| formula | symmetry | system | method | result |
|---|---|---|---|---|
| Sn₃Si₆C | No. 44 | at 1 GPa | HSE03 | volume 21.5 Å³/atom |
| Ti2RhAl3 | P3m1 | - | hybrid DFT (HSE06) | bulk modulus 117 GPa |